Q: What does DFT (PBEsol) give for PdPtNi6 (P-6m2) (spins alternating (0001) planes)?
A: The calculated bandgap is 0.00 eV.

Q: What does DFT (LDA) give for ordered Cd0.5Hg0.5Se0.5Te0.5 (Pmm2) (+2% biaxial strain parallel to (010))?
A: The calculated bandgap is 0.00 eV.

Q: What does GW (G₀W₀@r2SCAN) give for SeO3 (P-421c) (P = 2 GPa)?
A: The calculated bandgap is 5.28 eV.

Task: estimate the hybrid DFT (HSE06) result for La2TiN2Te2 (I4/mmm).
Answer: calculated bandgap 0.47 eV

Task: estimate the hybrid DFT (HSE06) result for LiCdInSe3 (Cm) (+2% biaxial strain parallel to (010)).
Answer: calculated bandgap 1.90 eV

Task: estimate the hybrid DFT (HSE06) result for Y2OS2 (P21/c).
Answer: calculated bandgap 3.60 eV

Task: estimate the hybrid DFT (HSE06) result for Ge2H6Zn (P21/c).
Answer: calculated bandgap 3.30 eV

Q: What does r2SCAN-L give for ReTe2Cl12 (P-1) (+1.2% axial strain in the [001] direction)?
A: The calculated bandgap is 1.19 eV.

Q: What does hybrid DFT (HSE06) give for Hf6NO (P-3) (+1% biaxial strain parallel to (0001))?
A: The calculated bandgap is 0.00 eV.

Task: estimate the hybrid DFT (HSE06) result for CuMoO4-III (P-1) (remark: not the ground state; doubtful).
Answer: calculated bandgap 2.72 eV

Q: What does hybrid DFT (HSE06) give for Na2BeGeP2 (P3m1) (on the lattice of Na2BeGeAs2)?
A: The calculated bandgap is 1.65 eV.

Task: estimate the vdW-DF3-opt1 result for AuCuZn2 (Pmmn) ((001) biaxial strain, ε∥ = -2.4%, ε⊥ = 0).
Answer: calculated bandgap 0.00 eV